DFT results

Within B2GP-PLYP-D3(BJ)//ωB97X-D3(BJ), the gas-phase dissociative ionization e⁻ + AlMe2Ph → AlMePh + CH3⁺ + 2 e⁻ (remark: not checked against measurements) is found to have a 0 K thermochemical threshold energy of 13.27 eV.

the reaction OsOF(g) + e⁻ → OsF⁺(g) + O(g) + 2e⁻ was studied in r²SCAN-D4//ωB97X-D3(BJ) (remark: not checked against measurements), where its 0 K thermochemical threshold energy equals 14.92 eV.

the reaction WOCl4(AsH3)(g) + e⁻ → WCl4(AsH3)⁺(g) + O(g) + 2e⁻ was studied in B2GP-PLYP-D3(BJ)//ωB97X-D3(BJ) (remark: not checked against measurements), where its 0 K thermochemical threshold energy equals 13.70 eV.

Within B2GP-PLYP-D3(BJ)//ωB97X-D3(BJ), the gas-phase dissociative ionization e⁻ + C2F5CN → C2F5⁺ + CN + 2 e⁻ (parent molecule: pentafluoropropionitrile) (remark: this method's mean absolute error is over its lab check's limit) is found to have a 0 K thermochemical threshold energy of 14.12 eV.

the gas-phase dissociative ionization e⁻ + GaH(OiPr) → Ga(OiPr)⁺ + H + 2 e⁻ was studied in B2GP-PLYP-D3(BJ)//ωB97X-D3(BJ) (remark: not checked against measurements), where its 0 K thermochemical threshold energy equals 9.84 eV.

Within PBE0-D3(BJ)//ωB97X-D3(BJ), Mo(CO)5⁻ formation through loss of neutral CO in DEA to gaseous Mo(CO)6 (remark: not checked against measurements) is found to have a 0 K thermochemical threshold energy of -0.27 eV.

the gas-phase dissociative electron attachment e⁻ + BMe2(OMe) → BMe2 + OCH3⁻ was studied in PBE0-D3(BJ)//ωB97X-D3(BJ) (remark: not checked against measurements), where its 0 K thermochemical threshold energy equals 4.21 eV.

the gas-phase dissociative electron attachment e⁻ + AlMe2(OiPr) → AlMe(OiPr)⁻ + CH3 was studied in ωB97M-V//ωB97X-D3(BJ) (remark: not checked against measurements), where its 0 K thermochemical threshold energy equals 2.44 eV.

the O-loss channel forming RuOBr⁻ in DEA to gaseous RuO2Br was studied in ωB97M-V//ωB97X-D3(BJ) (remark: not checked against measurements; unsure, as CCSD(T) disagrees), where its 0 K thermochemical threshold energy equals 2.05 eV.

the reaction ZrF4(NH3)(g) + e⁻ → ZrF3(NH3)⁺(g) + F(g) + 2e⁻ was studied in B2GP-PLYP-D3(BJ)//ωB97X-D3(BJ) (remark: not checked against measurements), where its 0 K thermochemical threshold energy equals 12.75 eV.

the gas-phase dissociative ionization e⁻ + Ni(EtCp)F → Ni(EtCp) + F⁺ + 2 e⁻ was studied in ωB97M-V//ωB97X-D3(BJ) (remark: not checked against measurements), where its 0 K thermochemical threshold energy equals 22.62 eV.

the gas-phase dissociative ionization e⁻ + PhCOOH → Ph⁺ + HOCO + 2 e⁻ (parent molecule: benzoic acid) was studied in ωB97M-V//ωB97X-D3(BJ), where its 0 K thermochemical threshold energy equals 12.75 eV.

the gas-phase dissociative electron attachment e⁻ + Zr(tBu)Cl3 → Zr(tBu)Cl2 + Cl⁻ was studied in B2GP-PLYP-D3(BJ)//ωB97X-D3(BJ) (remark: not checked against measurements), where its 0 K thermochemical threshold energy equals 1.63 eV.

Within CCSD(T)//ωB97X-D3(BJ), the gas-phase dissociative ionization e⁻ + nPrOH → CH3CH2CHOH⁺ + H + 2 e⁻ (parent molecule: 1-propanol) is found to have a 0 K thermochemical threshold energy of 10.57 eV.

Within B2GP-PLYP-D3(BJ)//ωB97X-D3(BJ), the gas-phase dissociative ionization e⁻ + ZnCpMe → ZnCp⁺ + CH3 + 2 e⁻ (remark: not checked against measurements) is found to have a 0 K thermochemical threshold energy of 10.51 eV.

Within B2GP-PLYP-D3(BJ)//ωB97X-D3(BJ), the gas-phase dissociative ionization e⁻ + BCl2(Me-amd) → BCl(Me-amd) + Cl⁺ + 2 e⁻ (Me-amd: N,N'-dimethylacetamidinato) (remark: not checked against measurements) is found to have a 0 K thermochemical threshold energy of 17.31 eV.